DFT results

Formula, Space group, System, Theory, Density of states within about 0.4 eV of the Fermi energy [states/eV per atom]
Mg4AuZn3, R-3m, "Ag substituting for Au, 1 in 4", r2SCAN+SOC, 0.283
Mg-Pt-Cu compound Mg₄PtCu, "I422, tetragonal", -, r2SCAN+SOC, 0.378
yttrium indium sulfide (Y₄InS₃), "I4/mmm, tetragonal", -, DFT (LDA), 0.292
Au-Cu-In-Sn compound Au₂CuIn₂Sn, "P4̄m2, tetragonal", "Al incorporated on the In sublattice (4-fold site), 1 out of 8", BEEF-vdW, 0.369
Zr₆B₂CS₃, "P1̄, triclinic", -, HSE12s, 0.267
yttrium germanide (Y₅Ge₃), "P6₃/mcm, hexagonal", "La incorporated on the Y sublattice (8-fold site), 1 out of 20", r2SCAN+SOC, 0.533
zirconium platinum antimonide (Zr₆PtSb₂), "P31m, trigonal", "In incorporated on the Sb sublattice, 1 out of 12", DFT-PBEsol, 0.776
Zn3GaAl12, P4/mmm, "neutral Al vacancy (site 3 of 5), 32-atom cell", DFT-PBEsol, 0.392
IrRuRh₄Ni₂Al₈, "Imm2, orthorhombic", -, vdW-DF-cx, 0.377
Zr₆NO, "R3̄, rhombohedral", "S incorporated on the N sublattice, 1 out of 4", HSEsol, 0.385
tantalum boride (Ta₃B₂), "P4/mbm, tetragonal", "P incorporated on the B sublattice, 1 out of 12", DFT-PBEsol, 0.258
tin sulfide (Sn₄S₅), "I4/m, tetragonal", "neutral vacant Sn site, 36-atom supercell", WC, 0.359